r2SCAN run on amorphous InGaZnO_x (In/Ga/Zn molar ratio 1/4/1), O atom (bonded to 1 In and 2 Ga; 3.93 Å from the defect) at interstitial H (charge -1; as a hydroxyl; nearest metals Ga at 2.5 Å, Ga at 2.6 Å, In at 2.8 Å, Ga at 2.8 Å and Ga at 3.6 Å) (remark: not checked against measurements; a learned potential made the glass; metals trap two of the electrons, and in HSE06 such forms are almost never as stable as charge +1; without the cell's charged background, about 0.2 eV higher per unit of positive charge; with the core hole its sign may differ) finished: initial-state O 1s core-level shift (CLS) from the mean O binding energy in the defect-free film = -0.18 eV, defect-induced initial-state shift in the O 1s binding energy of the same atom = 0.00 eV
r2SCAN run on amorphous InGaZnO4 (cooled at 270 K/ps), O atom (bonded to 1 Ga and 3 Zn; 3.63 Å from the defect) at an O vacancy with one H 4.0 Å away (charge -1; as H on metal; the missing O was bonded to 2 In and 1 Ga; the metals nearest to the vacant site are Zn at 1.7 Å, In at 2.0 Å, In at 2.5 Å, Zn at 3.0 Å and Ga at 3.5 Å) (remark: not checked against measurements; a learned potential made the glass; it may ionize in a larger cell; metals trap two of the electrons, and in HSE06 such forms are almost never as stable as charge +1; without the cell's charged background, about 0.2 eV higher per unit of positive charge; with the core hole its sign may differ) finished: initial-state O 1s core-level shift (CLS) from the mean O binding energy in the defect-free film = 0.69 eV, defect-induced initial-state shift in the O 1s binding energy of the same atom = 0.41 eV
r2SCAN run on amorphous InGaZnO_x (In/Ga/Zn molar ratio 5/1/3), O atom (bonded to 4 In; 3.16 Å from the defect) at interstitial H (charge -1; as H on metal; nearest metals In at 1.8 Å, In at 2.0 Å, Zn at 2.5 Å, Zn at 2.7 Å and In at 2.9 Å) (remark: not checked against measurements; a learned potential made the glass; usually not the lowest form at this charge; without the cell's charged background, about 0.2 eV higher per unit of positive charge; with the core hole its sign may differ) finished: initial-state O 1s core-level shift (CLS) from the mean O binding energy in the defect-free film = 0.12 eV, defect-induced initial-state shift in the O 1s binding energy of the same atom = 0.07 eV
r2SCAN run on amorphous InGaZnO_x (In/Ga/Zn molar ratio 1/1/4), O atom (bonded to 3 In; 3.96 Å from the defect) at interstitial H (charge -1; as H on metal; nearest metals Zn at 1.7 Å, In at 2.0 Å, Zn at 2.8 Å, In at 3.3 Å and Zn at 3.4 Å) (remark: not checked against measurements; a learned potential made the glass; usually not the lowest form at this charge; without the cell's charged background, about 0.2 eV higher per unit of positive charge; with the core hole its sign may differ) finished: initial-state O 1s core-level shift (CLS) from the mean O binding energy in the defect-free film = -0.51 eV, defect-induced initial-state shift in the O 1s binding energy of the same atom = -0.03 eV
r2SCAN run on amorphous GaZnO_x (Ga/Zn = 1/5), O atom (bonded to 4 Zn; 3.45 Å from the defect) at an O vacancy (charge +2; the missing O was bonded to 1 Ga and 2 Zn; nearest metals Zn at 2.0 Å, Zn at 2.7 Å, Ga at 2.7 Å, Zn at 2.8 Å and Zn at 3.0 Å) (remark: not checked against measurements; a learned potential made the glass; includes a lasting rearrangement of the glass; without the cell's charged background, about 0.2 eV higher per unit of positive charge; with the core hole its sign may differ) finished: initial-state O 1s core-level shift (CLS) from the mean O binding energy in the defect-free film = 0.04 eV, defect-induced initial-state shift in the O 1s binding energy of the same atom = 0.06 eV
r2SCAN run on amorphous Ga-Zn oxide (Ga:Zn = 1:2), O atom (bonded to 2 Ga and 1 Zn; to 1 Ga and 2 Zn without the defect; 3.90 Å from the defect) at an O vacancy (charge +2; the missing O was bonded to 1 Ga and 2 Zn; nearest metals Zn at 1.9 Å, Ga at 2.2 Å, Zn at 2.6 Å, Ga at 3.2 Å and Ga at 3.9 Å) (remark: not checked against measurements; a learned potential made the glass; includes a lasting rearrangement of the glass; without the cell's charged background, about 0.2 eV higher per unit of positive charge; with the core hole its sign may differ) finished: initial-state O 1s core-level shift (CLS) from the mean O binding energy in the defect-free film = 0.60 eV, defect-induced initial-state shift in the O 1s binding energy of the same atom = 0.74 eV
r2SCAN run on amorphous In-Ga-Zn oxide (In:Ga:Zn = 5:1:6), O atom (bonded to 2 In and 2 Zn; 3.29 Å from the defect) at an O vacancy (charge 0; the missing O was bonded to 2 In and 2 Zn; nearest metals In at 1.6 Å, In at 1.9 Å, Zn at 2.3 Å, Zn at 2.7 Å and Zn at 2.9 Å) (remark: not checked against measurements; a learned potential made the glass; with the core hole its sign may differ) finished: initial-state O 1s core-level shift (CLS) from the mean O binding energy in the defect-free film = 0.30 eV, defect-induced initial-state shift in the O 1s binding energy of the same atom = 0.13 eV
r2SCAN run on amorphous InZnO_x (In/Zn = 1/2), O atom (bonded to 2 In and 2 Zn; 3.46 Å from the defect) at an O vacancy (charge 0; the missing O was bonded to 2 In and 2 Zn; nearest metals In at 1.7 Å, Zn at 2.1 Å, Zn at 2.4 Å, In at 2.6 Å and Zn at 3.2 Å) (remark: not checked against measurements; a learned potential made the glass; it may ionize in a larger cell; with the core hole its sign may differ) finished: initial-state O 1s core-level shift (CLS) from the mean O binding energy in the defect-free film = 0.28 eV, defect-induced initial-state shift in the O 1s binding energy of the same atom = 0.14 eV
r2SCAN run on amorphous In-Ga oxide (In:Ga = 1:5), O atom (bonded to 3 Ga; 2.82 Å from the defect) at an O vacancy holding one H (charge -1; as H on metal; the missing O was bonded to 1 In and 2 Ga; nearest metals Ga at 1.3 Å, Ga at 2.0 Å, In at 2.2 Å, Ga at 3.5 Å and Ga at 3.6 Å) (remark: not checked against measurements; a learned potential made the glass; metals trap two of the electrons, and in HSE06 such forms are almost never as stable as charge +1; without the cell's charged background, about 0.2 eV higher per unit of positive charge; with the core hole its sign may differ) finished: initial-state O 1s core-level shift (CLS) from the mean O binding energy in the defect-free film = -0.15 eV, defect-induced initial-state shift in the O 1s binding energy of the same atom = -0.35 eV
r2SCAN run on amorphous InGaZnO_x (In/Ga/Zn molar ratio 3/1/2), O atom (bonded to 1 In, 1 Ga and 1 Zn; 3.23 Å from the defect) at interstitial H (charge -1; as a hydroxyl; nearest metals Ga at 2.4 Å, Ga at 2.5 Å, In at 2.6 Å, In at 2.7 Å and Zn at 3.2 Å) (remark: not checked against measurements; a learned potential made the glass; it may ionize in a larger cell; metals trap two of the electrons, and in HSE06 such forms are almost never as stable as charge +1; without the cell's charged background, about 0.2 eV higher per unit of positive charge; with the core hole its sign may differ) finished: initial-state O 1s core-level shift (CLS) from the mean O binding energy in the defect-free film = -0.25 eV, defect-induced initial-state shift in the O 1s binding energy of the same atom = -0.02 eV
r2SCAN run on amorphous InGaZnO_x (In/Ga/Zn molar ratio 10/1/1), O atom (bonded to 3 In and 1 Zn; 3.85 Å from the defect) at interstitial H (charge -1; as a hydroxyl; nearest metals Zn at 2.5 Å, In at 2.6 Å, In at 2.8 Å, In at 2.9 Å and In at 3.3 Å) (remark: not checked against measurements; a learned potential made the glass; it may ionize in a larger cell; metals trap two of the electrons, and in HSE06 such forms are almost never as stable as charge +1; without the cell's charged background, about 0.2 eV higher per unit of positive charge; with the core hole its sign may differ) finished: initial-state O 1s core-level shift (CLS) from the mean O binding energy in the defect-free film = -0.42 eV, defect-induced initial-state shift in the O 1s binding energy of the same atom = 0.04 eV
r2SCAN run on amorphous Ga-Zn oxide (Ga:Zn = 2:1), O atom (bonded to 1 Ga and 2 Zn; 3.34 Å from the defect) at an O vacancy holding one H (charge -1; as H on metal; the missing O was bonded to 3 Ga; nearest metals Ga at 1.7 Å, Ga at 1.8 Å, Ga at 2.2 Å, Zn at 2.9 Å and Ga at 3.1 Å) (remark: not checked against measurements; a learned potential made the glass; metals trap two of the electrons; without the cell's charged background, about 0.2 eV higher per unit of positive charge; with the core hole its sign may differ) finished: initial-state O 1s core-level shift (CLS) from the mean O binding energy in the defect-free film = -0.49 eV, defect-induced initial-state shift in the O 1s binding energy of the same atom = -0.10 eV
r2SCAN run on amorphous InZnO_x (In/Zn = 2/1), O atom (bonded to 3 In and 1 Zn; 3.03 Å from the defect) at an O vacancy holding one H (charge +1; as H on metal; the missing O was bonded to 3 In and 1 Zn; nearest metals In at 2.3 Å, In at 2.4 Å, In at 2.4 Å, Zn at 2.7 Å and In at 2.9 Å) (remark: not checked against measurements; a learned potential made the glass; the structure isn't a minimum in HSE06; includes a lasting rearrangement of the glass; without the cell's charged background, about 0.2 eV higher per unit of positive charge; with the core hole its sign may differ) finished: initial-state O 1s core-level shift (CLS) from the mean O binding energy in the defect-free film = 0.26 eV, defect-induced initial-state shift in the O 1s binding energy of the same atom = -0.05 eV
r2SCAN run on amorphous InGaO_x (In/Ga = 2/1), O atom (bonded to 2 In and 2 Ga; 3.95 Å from the defect) at an O vacancy (charge 0; the missing O was bonded to 3 In; nearest metals In at 1.7 Å, In at 2.0 Å, In at 2.2 Å, In at 3.2 Å and In at 3.3 Å) (remark: not checked against measurements; a learned potential made the glass; with the core hole its sign may differ) finished: initial-state O 1s core-level shift (CLS) from the mean O binding energy in the defect-free film = 0.42 eV, defect-induced initial-state shift in the O 1s binding energy of the same atom = 0.16 eV
r2SCAN run on amorphous InGaO_x (In/Ga = 1/2), O atom (bonded to 3 In and 1 Ga; 3.70 Å from the defect) at interstitial H (charge -1; as H on metal; nearest metals Ga at 1.7 Å, In at 1.9 Å, Ga at 3.1 Å, Ga at 3.2 Å and In at 3.2 Å) (remark: not checked against measurements; a learned potential made the glass; usually not the lowest form at this charge; includes a lasting rearrangement of the glass; without the cell's charged background, about 0.2 eV higher per unit of positive charge; with the core hole its sign may differ) finished: initial-state O 1s core-level shift (CLS) from the mean O binding energy in the defect-free film = 0.15 eV, defect-induced initial-state shift in the O 1s binding energy of the same atom = 0.04 eV
r2SCAN run on amorphous InGaZnO_x (In/Ga/Zn molar ratio 3/2/1), O atom (bonded to 3 In and 1 Zn; 2.82 Å from the defect) at interstitial H (charge +1; as a hydroxyl; nearest metals Ga at 2.5 Å, In at 2.6 Å, In at 2.8 Å, In at 3.1 Å and In at 3.3 Å) (remark: not checked against measurements; a learned potential made the glass; without the cell's charged background, about 0.2 eV higher per unit of positive charge; with the core hole its sign may differ) finished: initial-state O 1s core-level shift (CLS) from the mean O binding energy in the defect-free film = -0.24 eV, defect-induced initial-state shift in the O 1s binding energy of the same atom = 0.04 eV
r2SCAN run on amorphous InGaO_x (In/Ga = 1/1), O atom (bonded to 2 In and 1 Ga; 2.90 Å from the defect) at an O vacancy holding one H (charge -1; as H on metal; the missing O was bonded to 3 In and 1 Ga; nearest metals Ga at 1.7 Å, In at 2.0 Å, In at 2.4 Å, In at 2.7 Å and In at 2.9 Å) (remark: not checked against measurements; a learned potential made the glass; the structure isn't a minimum in HSE06; it may ionize in a larger cell; metals trap two of the electrons, and in HSE06 such forms are almost never as stable as charge +1; without the cell's charged background, about 0.2 eV higher per unit of positive charge; with the core hole its sign may differ) finished: initial-state O 1s core-level shift (CLS) from the mean O binding energy in the defect-free film = 0.02 eV, defect-induced initial-state shift in the O 1s binding energy of the same atom = -0.20 eV
r2SCAN run on amorphous In-Zn oxide (In:Zn = 5:1), O atom (bonded to 5 In; to 4 In without the defect; 3.92 Å from the defect) at interstitial H (charge -1; as a hydroxyl; nearest metals In at 2.6 Å, In at 2.6 Å, In at 2.7 Å, Zn at 2.9 Å and In at 2.9 Å) (remark: not checked against measurements; a learned potential made the glass; it may ionize in a larger cell; metals trap two of the electrons, and in HSE06 such forms are almost never as stable as charge +1; includes a lasting rearrangement of the glass; without the cell's charged background, about 0.2 eV higher per unit of positive charge; with the core hole its sign may differ) finished: initial-state O 1s core-level shift (CLS) from the mean O binding energy in the defect-free film = -0.07 eV, defect-induced initial-state shift in the O 1s binding energy of the same atom = 0.00 eV
r2SCAN run on amorphous In-Zn oxide (In:Zn = 1:1), O atom (bonded to 4 In; 3.34 Å from the defect) at an O vacancy with one H 2.3 Å away (charge -1; as H on metal; the missing O was bonded to 1 In and 3 Zn; the metals nearest to the vacant site are In at 1.5 Å, Zn at 1.7 Å, Zn at 1.9 Å, Zn at 2.4 Å and Zn at 3.4 Å) (remark: not checked against measurements; a learned potential made the glass; it may ionize in a larger cell; metals trap two of the electrons, and in HSE06 such forms are almost never as stable as charge +1; without the cell's charged background, about 0.2 eV higher per unit of positive charge; with the core hole its sign may differ) finished: initial-state O 1s core-level shift (CLS) from the mean O binding energy in the defect-free film = -0.14 eV, defect-induced initial-state shift in the O 1s binding energy of the same atom = 0.02 eV
r2SCAN run on amorphous Ga-Zn oxide (Ga:Zn = 1:1), O atom (bonded to 2 Ga and 2 Zn; to 2 Ga and 1 Zn without the defect; 2.96 Å from the defect) at an O vacancy (charge 0; the missing O was bonded to 2 Ga and 1 Zn; nearest metals Ga at 1.6 Å, Zn at 1.7 Å, Ga at 2.8 Å, Zn at 3.0 Å and Ga at 3.2 Å) (remark: not checked against measurements; a learned potential made the glass; with the core hole its sign may differ) finished: initial-state O 1s core-level shift (CLS) from the mean O binding energy in the defect-free film = 0.27 eV, defect-induced initial-state shift in the O 1s binding energy of the same atom = -0.28 eV
r2SCAN run on amorphous InGaZnO_x (In/Ga/Zn molar ratio 1/1/2), O atom (bonded to 2 In and 2 Zn; 2.86 Å from the defect) at an O vacancy (charge 0; the missing O was bonded to 2 In, 1 Ga and 1 Zn; nearest metals Ga at 1.6 Å, In at 1.9 Å, Zn at 2.3 Å, In at 2.7 Å and Ga at 3.0 Å) (remark: not checked against measurements; a learned potential made the glass; includes a lasting rearrangement of the glass; with the core hole its sign may differ) finished: initial-state O 1s core-level shift (CLS) from the mean O binding energy in the defect-free film = -0.15 eV, defect-induced initial-state shift in the O 1s binding energy of the same atom = 0.04 eV
r2SCAN run on amorphous InGaZnO_x (In/Ga/Zn molar ratio 1/2/1), O atom (bonded to 1 In, 2 Ga and 1 Zn; 3.70 Å from the defect) at an O vacancy holding one H (charge +1; as H on metal; the missing O was bonded to 2 Ga and 1 Zn; nearest metals Ga at 1.6 Å, Zn at 2.6 Å, Ga at 2.7 Å, Ga at 2.9 Å and Ga at 3.1 Å) (remark: not checked against measurements; a learned potential made the glass; without the cell's charged background, about 0.2 eV higher per unit of positive charge; with the core hole its sign may differ) finished: initial-state O 1s core-level shift (CLS) from the mean O binding energy in the defect-free film = 0.28 eV, defect-induced initial-state shift in the O 1s binding energy of the same atom = 0.06 eV
r2SCAN run on amorphous InZnO_x (In/Zn = 1/3), O atom (bonded to 2 In and 2 Zn; 3.42 Å from the defect) at an O vacancy with one H 3.5 Å away (charge -1; as H on metal; the missing O was bonded to 1 In and 3 Zn; the metals nearest to the vacant site are Zn at 1.5 Å, Zn at 2.0 Å, Zn at 2.1 Å, In at 2.1 Å and In at 3.5 Å) (remark: not checked against measurements; a learned potential made the glass; it may ionize in a larger cell; metals trap two of the electrons, and in HSE06 such forms are almost never as stable as charge +1; without the cell's charged background, about 0.2 eV higher per unit of positive charge; with the core hole its sign may differ) finished: initial-state O 1s core-level shift (CLS) from the mean O binding energy in the defect-free film = 0.21 eV, defect-induced initial-state shift in the O 1s binding energy of the same atom = -0.11 eV
r2SCAN run on amorphous InGaZnO_x (In/Ga/Zn molar ratio 1/3/2), O atom (bonded to 1 In, 1 Ga and 2 Zn; 3.04 Å from the defect) at an O vacancy with one H 3.9 Å away (charge -1; as H on metal; the missing O was bonded to 1 Ga and 3 Zn; the metals nearest to the vacant site are Ga at 1.6 Å, Zn at 1.6 Å, Ga at 2.0 Å, Ga at 3.2 Å and Ga at 3.3 Å) (remark: not checked against measurements; a learned potential made the glass; it may ionize in a larger cell; metals trap two of the electrons, and in HSE06 such forms are almost never as stable as charge +1; without the cell's charged background, about 0.2 eV higher per unit of positive charge; with the core hole its sign may differ) finished: initial-state O 1s core-level shift (CLS) from the mean O binding energy in the defect-free film = -0.14 eV, defect-induced initial-state shift in the O 1s binding energy of the same atom = 0.04 eV
r2SCAN run on amorphous GaZnO_x (Ga/Zn = 5/1), O atom (bonded to 4 Ga; to 3 Ga without the defect; 3.12 Å from the defect) at an O vacancy (charge +2; the missing O was bonded to 3 Ga; nearest metals Ga at 1.8 Å, Ga at 2.4 Å, Ga at 2.6 Å, Ga at 2.9 Å and Ga at 3.3 Å) (remark: not checked against measurements; a learned potential made the glass; includes a lasting rearrangement of the glass; without the cell's charged background, about 0.2 eV higher per unit of positive charge; with the core hole its sign may differ) finished: initial-state O 1s core-level shift (CLS) from the mean O binding energy in the defect-free film = 1.31 eV, defect-induced initial-state shift in the O 1s binding energy of the same atom = 0.54 eV
r2SCAN run on amorphous InGaZnO_x (In/Ga/Zn molar ratio 4/1/1), O atom (bonded to 3 In and 1 Zn; 2.77 Å from the defect) at an O vacancy (charge +2; the missing O was bonded to 2 In, 1 Ga and 1 Zn; nearest metals Zn at 2.2 Å, Ga at 2.3 Å, In at 2.5 Å, In at 2.5 Å and Ga at 3.2 Å) (remark: not checked against measurements; a learned potential made the glass; includes a lasting rearrangement of the glass; without the cell's charged background, about 0.2 eV higher per unit of positive charge; with the core hole its sign may differ) finished: initial-state O 1s core-level shift (CLS) from the mean O binding energy in the defect-free film = -0.06 eV, defect-induced initial-state shift in the O 1s binding energy of the same atom = 0.12 eV
r2SCAN run on amorphous In-Zn oxide (In:Zn = 1:5), O atom (bonded to 4 Zn; 2.57 Å from the defect) at interstitial H (charge -1; as H on metal; nearest metals Zn at 1.6 Å, Zn at 1.7 Å, Zn at 2.9 Å, Zn at 3.2 Å and Zn at 3.2 Å) (remark: not checked against measurements; a learned potential made the glass; usually not the lowest form at this charge; includes a lasting rearrangement of the glass; without the cell's charged background, about 0.2 eV higher per unit of positive charge; with the core hole its sign may differ) finished: initial-state O 1s core-level shift (CLS) from the mean O binding energy in the defect-free film = -0.32 eV, defect-induced initial-state shift in the O 1s binding energy of the same atom = -0.18 eV
r2SCAN run on amorphous In-Ga-Zn oxide (In:Ga:Zn = 2:3:1), O atom (bonded to 1 In and 2 Ga; to 1 In and 3 Ga without the defect; 3.65 Å from the defect) at interstitial H (charge -1; as a hydroxyl; nearest metals Ga at 2.3 Å, Zn at 2.5 Å, In at 2.6 Å, Ga at 3.1 Å and In at 3.1 Å) (remark: not checked against measurements; a learned potential made the glass; metals trap two of the electrons, and in HSE06 such forms are almost never as stable as charge +1; includes a lasting rearrangement of the glass; without the cell's charged background, about 0.2 eV higher per unit of positive charge; with the core hole its sign may differ) finished: initial-state O 1s core-level shift (CLS) from the mean O binding energy in the defect-free film = 0.03 eV, defect-induced initial-state shift in the O 1s binding energy of the same atom = -0.61 eV
r2SCAN run on amorphous-phase In2O3, O atom (bonded to 4 In; 3.28 Å from the defect) at interstitial H (charge +1; as a hydroxyl; nearest metals In at 2.4 Å, In at 2.6 Å, In at 2.7 Å, In at 2.9 Å and In at 3.0 Å) (remark: not checked against measurements; a learned potential made the glass; without the cell's charged background, about 0.2 eV higher per unit of positive charge; with the core hole its sign may differ) finished: initial-state O 1s core-level shift (CLS) from the mean O binding energy in the defect-free film = 0.47 eV, defect-induced initial-state shift in the O 1s binding energy of the same atom = 0.12 eV
r2SCAN run on amorphous InGaO_x (In/Ga = 3/1), O atom (bonded to 2 In and 1 Ga; 3.56 Å from the defect) at interstitial H (charge -1; as H on metal; nearest metals Ga at 1.6 Å, In at 2.4 Å, In at 3.1 Å, In at 3.3 Å and Ga at 3.6 Å) (remark: not checked against measurements; a learned potential made the glass; usually not the lowest form at this charge; includes a lasting rearrangement of the glass; without the cell's charged background, about 0.2 eV higher per unit of positive charge; with the core hole its sign may differ) finished: initial-state O 1s core-level shift (CLS) from the mean O binding energy in the defect-free film = -0.06 eV, defect-induced initial-state shift in the O 1s binding energy of the same atom = 0.13 eV
r2SCAN run on amorphous InGaZnO_x (In/Ga/Zn molar ratio 1/3/6), O atom (bonded to 1 In, 1 Ga and 1 Zn; 3.53 Å from the defect) at an O vacancy holding one H (charge +1; as H on metal; the missing O was bonded to 3 In and 1 Zn; nearest metals In at 2.2 Å, In at 2.5 Å, Zn at 2.5 Å, In at 2.5 Å and In at 3.0 Å) (remark: not checked against measurements; a learned potential made the glass; without the cell's charged background, about 0.2 eV higher per unit of positive charge; with the core hole its sign may differ) finished: initial-state O 1s core-level shift (CLS) from the mean O binding energy in the defect-free film = -0.45 eV, defect-induced initial-state shift in the O 1s binding energy of the same atom = 0.05 eV